Simulation summary

At the DFT-r2SCAN level, Sr2BiF2 (I4/mmm) shows an ε$_{2}$ at 0.5 eV excluding the intraband (Drude) term of 0.55, an ε$_{2}$ at 0.75 eV excluding the intraband (Drude) term of 0.15, an ε$_{2}$ at 1 eV excluding the intraband (Drude) term of 0.06, an ε$_{2}$ at 1.25 eV excluding the intraband (Drude) term of 0.02, an ε$_{2}$ at 1.5 eV excluding the intraband (Drude) term of 0.01 and an ε$_{2}$ at 2 eV excluding the intraband (Drude) term of 0.03.
At the DFT-r2SCAN level, Cs3AgHg2F9 (P-3m1) shows a net magnetic moment μ of 0.00 μ_B/atom.
According to r2SCAN+U, F$_{8}$Fe$_{3}$Na$_{2}$ (C2/m) has a m$_{e}$* (4° from a*) of 0.60 mₑ and an electron effective mass perpendicular to that direction of 0.55 mₑ.
According to DFT-r2SCAN, LiSbO3 (Pnna) has a bulk modulus of 116 GPa.
According to DFT-r2SCAN, Ba$_{2}$GaPt$_{6}$Si (R$\bar{3}$m) has a mean interband ε″ (800–2500 nm) of 27.
According to DFT-r2SCAN, GaMg$_{7}$ (P$\bar{6}$m2) has a mean Bader basin volume V$_{Bader}$ of Mg of 12.1 Å3 and a mean Bader basin volume V$_{Bader}$ of Ga of 46.1 Å3.
According to DFT-r2SCAN, Ir$_{3}$RhTi$_{4}$ (I4/mmm) has an occupation n_3d per Ti atom of 2.8, an occupied Ti 3d band center relative to the Fermi level of -2.81 eV, an occupation n_4d per Rh atom of 8.3, an occupied Rh 4d band center relative to the Fermi level of -3.37 eV, an occupation n_5d per Ir atom of 8.0 and an occupied Ir 5d band center relative to the Fermi level of -3.70 eV.
At the r2SCAN+rVV10 level, GeI$_{6}$Mg$_{2}$ (P$\bar{3}$1m) shows a distance to the convex hull of 2 meV per atom, a cohesive energy of 2.74 eV per atom, a calculated density of 4.68 g/cm^3 and a formation energy with SOC of -0.898 eV per atom.